DFT results

Q: What does r2SCAN meta-GGA give for the Fe-Cu-Zn compound Fe4CuZn5 in P4/mmm?
A: The principal component of the electric field gradient at the copper site is 1.44 ×10²¹ V/m², the η_Q(Cu) is 0.00, the Cu quadrupolar coupling magnitude is 7.64 MHz and the Cu NQR frequency ν_NQR (highest line) is 3.82 MHz.

Task: estimate the r2SCAN meta-GGA result for CsAc(SeO3)2 in C2/c.
Answer: principal component of the electric field gradient at the cesium site -8.24 ×10²¹ V/m², η_Q(Cs) 0.17, Cs quadrupolar coupling magnitude 0.683 MHz, Cs NQR frequency ν_NQR (highest line) 0.146 MHz, principal component of the electric field gradient at the actinium site 16.6 ×10²¹ V/m² and η_Q(Ac) 0.90

Task: estimate the r2SCAN meta-GGA result for ScTi5Pd6 in Immm.
Answer: principal component of the electric field gradient at the scandium site 0.41 ×10²¹ V/m², η_Q(Sc) 0.11, Sc quadrupolar coupling magnitude 2.20 MHz and Sc NQR frequency ν_NQR (highest line) 0.472 MHz

Task: estimate the r2SCAN meta-GGA result for Mg2ZrRh3 in P4/mmm.
Answer: principal component of the electric field gradient at the magnesium site -0.01 ×10²¹ V/m², principal component of the electric field gradient at the zirconium site 1.47 ×10²¹ V/m², η_Q(Zr) 0.00, Zr quadrupolar coupling magnitude 6.27 MHz and Zr NQR frequency ν_NQR (highest line) 1.88 MHz

Task: estimate the r2SCAN meta-GGA result for the Zr-Fe-Al compound Zr3Fe8Al in P3m1.
Answer: principal component of the electric field gradient at the aluminum site -0.17 ×10²¹ V/m², η_Q(Al) 0.00, Al quadrupolar coupling magnitude 0.611 MHz and Al NQR frequency ν_NQR (highest line) 0.183 MHz

Q: What does r²SCAN+rVV10 give for stannite Cu2CdSiTe4 in I-42m?
A: The principal component of the electric field gradient at the silicon site is -0.096 ×10²¹ V/m², the η_Q(Si) is 0.00, the principal component of the electric field gradient at the tellurium site is 38.8 ×10²¹ V/m² and the η_Q(Te) is 0.32.

Q: What does r²SCAN+U+rVV10 give for NiBr2 (nickel bromide) in R-3m?
A: The principal component of the electric field gradient at the nickel site is 0.30 ×10²¹ V/m², the η_Q(Ni) is 0.00, the Ni quadrupolar coupling magnitude is 1.17 MHz, the Ni NQR frequency ν_NQR (highest line) is 0.585 MHz, the principal component of the electric field gradient at the bromine site is -5.16 ×10²¹ V/m² and the η_Q(Br) is 0.00.

Q: What does r2SCAN meta-GGA give for the Mg-Pt compound MgPt3 in I4/mmm?
A: The principal component of the electric field gradient at the magnesium site is -0.12 ×10²¹ V/m², the η_Q(Mg) is 0.00, the Mg quadrupolar coupling magnitude is 0.591 MHz and the Mg NQR frequency ν_NQR (highest line) is 0.177 MHz.